We ran rSCAN on Ag₄Sn [C2/m] (remark: doubtful: it includes the strain energy of another functional's geometry) and found that its E_f is 0.02 eV per atom.
We ran LDA on GaBiS2 [R-3m] and found that its E_f is -0.48 eV per atom.
We ran PET-OMat-S (machine-learned potential) on FeCoPt₂Ni₄ [P4̄m2] and found that its E_f is -0.12 eV per atom.
When NbMoAuAl5 [Pmm2] is calculated with r²SCAN+D3(BJ)+SOC, the E_f is -0.41 eV per atom.
We ran SevenNet-0 (machine-learned potential) on Ni₄CuSn [C2/m] and found that its E_f is -0.09 eV per atom.
When Cs4TaNb3N8 [P-4] is calculated with PBEsol, the E_f is -0.94 eV per atom.
We ran r²SCAN on PbFCl-type NdSF and found that its E_f is -3.39 eV per atom.
When PtNi₃Al₄ [Im3̄m] is calculated with PBEsol, the E_f is -0.72 eV per atom.
We ran r²SCAN+rVV10 on ZnPbSn4N2 [P-6m2] and found that its E_f is 0.33 eV per atom.
When ordered RbK₀.₂₅Na₀.₂₅Li₀.₅Te [I4̄2m] is calculated with WC, the E_f is -1.08 eV per atom.
When Ba₂LuScAu₂Te₆ [C2/m] is calculated with LDA (remark: doubtful: it includes the strain energy of another functional's geometry), the E_f is -1.17 eV per atom.
When Mo₂IrCo₅ [Amm2] is calculated with SCAN (remark: doubtful: it includes the strain energy of another functional's geometry), the E_f is -0.03 eV per atom.
When NaLiScSbS4 [P2/m] is calculated with revTPSS (remark: doubtful: it includes the strain energy of another functional's geometry), the E_f is -1.27 eV per atom.
When HfMo₂S₈ [P3̄m1] is calculated with SCAN (remark: doubtful: it includes the strain energy of another functional's geometry), the E_f is -0.58 eV per atom.
We ran LDA on Ba₃GeS₄ [P4/mmm] (remark: doubtful: it includes the strain energy of another functional's geometry) and found that its E_f is -1.64 eV per atom.
We ran PET-MAD-S 1.6 (machine-learned potential) on PbGe₃C₂ [P3m1] and found that its E_f is 0.79 eV per atom.
When ordered ZnSn₀.₅Si₀.₅As₂ [Ama2] is calculated with PBEsol, the E_f is -0.10 eV per atom.
We ran PBEsol on Mg₆Pt₂Ag [P3̄m1] and found that its E_f is -0.46 eV per atom.
We ran SevenNet-l3i5 (machine-learned potential) on RhBi2 [C2/m] and found that its E_f is -0.20 eV per atom.
We ran r²SCAN+SOC on TiMoInC [P6₃mc] and found that its E_f is -0.51 eV per atom.
We ran BEEF-vdW on Ni₂CoAl₅ [Imm2] and found that its E_f is -0.38 eV per atom.
We ran RPA@r²SCAN on Pb2STe [P4/mmm] and found that its E_f is -0.48 eV per atom.
We ran r²SCAN on ordered Cs₀.₅Rb₀.₅LiS₀.₅Se₀.₅ [Amm2] and found that its E_f is -1.20 eV per atom.
When NbCo₂Al [P4/mmm] is calculated with rSCAN, the E_f is -0.28 eV per atom.
When KAuS₂ [Cmcm] is calculated with LDA (remark: doubtful: it includes the strain energy of another functional's geometry), the E_f is -0.60 eV per atom.
When MgPd2Zn [Pm-3m] is calculated with r²SCAN, the E_f is -0.66 eV per atom.
When MnNi₆ [C2/m] is calculated with SevenNet-l3i5 (machine-learned potential), the E_f is -0.03 eV per atom.
We ran vdW-DF-cx on ordered Mg₀.₅Cd₀.₅TlF₃ [P4/mmm] (remark: doubtful: it includes the strain energy of another functional's geometry) and found that its E_f is -2.50 eV per atom.
When CaPt₃Si₂ [P6/mmm] is calculated with r²SCAN, the E_f is -0.91 eV per atom.
We ran PBEsol on Ni₂SiS₄ [Fd3̄m] and found that its E_f is -0.41 eV per atom.
We ran PET-OMat-S (machine-learned potential) on VZnHgGa [I4/mmm] and found that its E_f is 0.10 eV per atom.
We ran PBEsol on RuRhCo [Pmm2] and found that its E_f is 0.10 eV per atom.